{"compound": "Si dangling bond (backed by three O) with added O near the interface of SiO2 on Si0.5Ge0.5(001) strained to Si", "system": "at a depth of 3.2 Å in amorphous SiO2 from interface 2", "method": "HSE06", "remark": "one site in one model; the site was built around H, so may be tight; a lower structure may be missing; the passivant also bonds to other atoms; not checked against measurements", "O binding energy at fixed charge state q = -1 (free-atom reference, positive = bound) [eV]": 7.99, "oxygen binding energy referenced to the free atom (Fermi energy at the Si0.5Ge0.5 valence-band maximum, positive if favourable) [eV]": 7.03, "binding energy relative to an isolated O atom with the Fermi level at midgap of Si0.5Ge0.5 (positive = bound) [eV]": 7.40, "energy cost of removing the bound O as a free atom with EF at the conduction band edge of Si0.5Ge0.5 [eV]": 7.77}
{"compound": "O-decorated V_N near the interface between HfO2 and GaN(0001)", "system": "distance from interface 1 1.5 Å, within GaN, (0001) Ga-face in contact with HfO2", "method": "r2SCAN", "remark": "one site in one model; its depth differs with its charge; not checked against measurements", "O binding energy at fixed charge state q = -1 (free-atom reference, positive = bound) [eV]": 7.37}
{"compound": "N vacancy with added O near the Si3N4/Si(001) interface", "system": "at a depth of 0.3 Å in amorphous Si3N4 from interface 1", "method": "HSE06", "remark": "one site in one model; a nearby site is lower; a lower state of another sort isn't counted; the defect moves or rebonds away from this site; includes a wider rearrangement of the stack; its depth differs with its charge; not checked against measurements", "O binding energy at fixed charge state q = +1 (free-atom reference, positive = bound) [eV]": 10.59, "oxygen binding energy referenced to the free atom for a Fermi level at the silicon valence band edge (positive when bound) [eV]": 10.59}
{"compound": "V_P-O complex near the interface of Al2O3 on In-terminated InP(001)", "system": "2.0 Å below interface 1 on the InP side, top Al2O3/cation-terminated InP(001) interface", "method": "r2SCAN", "remark": "one site in one model; includes a wider rearrangement of the stack; not checked against measurements", "O binding energy at fixed charge state q = +1 (free-atom reference, positive = bound) [eV]": 5.65, "O binding energy at fixed charge state q = 0 (free-atom reference, positive = bound) [eV]": 5.55, "O binding energy at fixed charge state q = -1 (free-atom reference, positive = bound) [eV]": 6.03, "oxygen binding energy referenced to the free atom (Fermi energy at the InP valence-band maximum, positive if favourable) [eV]": 5.65, "binding energy relative to an isolated O atom with the Fermi level at midgap of InP (positive = bound) [eV]": 5.65, "energy cost of removing the bound O as a free atom with EF at the conduction band edge of InP [eV]": 6.03}
{"compound": "Si dangling bond (backed by three O) with added O near the interface of SiO2 on Si0.75Ge0.25(110) strained to Si", "system": "at a depth of 4.3 Å in amorphous SiO2 from interface 2", "method": "r2SCAN", "remark": "one site in one model; the site was built around H, so may be tight; a lower structure may be missing; not checked against measurements", "oxygen binding energy referenced to the free atom (Fermi energy at the Si0.75Ge0.25 valence-band maximum, positive if favourable) [eV]": 5.47, "binding energy relative to an isolated O atom with the Fermi level at midgap of Si0.75Ge0.25 (positive = bound) [eV]": 6.02, "energy cost of removing the bound O as a free atom with EF at the conduction band edge of Si0.75Ge0.25 [eV]": 6.31}
{"compound": "O-decorated V_N near the interface between Al2SiO5 and GaN(0001)", "system": "distance from interface 1 1.5 Å, within GaN, (0001) Ga-face in contact with Al2SiO5", "method": "r2SCAN", "remark": "one site in one model; the defect moves or rebonds away from this site; includes a wider rearrangement of the stack; not checked against measurements", "oxygen binding energy referenced to the free atom (Fermi energy at the GaN valence-band maximum, positive if favourable) [eV]": 3.99, "binding energy relative to an isolated O atom with the Fermi level at midgap of GaN (positive = bound) [eV]": 6.35}
{"compound": "regular As–As bond with an extra O near the interface of As-terminated In0.5Ga0.5As(001) capped by Al2O3", "system": "1.2 Å below the upper Al2O3/As-terminated In0.5Ga0.5As(001) interface (interface 1), in the In0.5Ga0.5As", "method": "HSE06", "remark": "one site in one model; includes a wider rearrangement of the stack; not checked against measurements", "O binding energy at fixed charge state q = 0 (free-atom reference, positive = bound) [eV]": 4.95}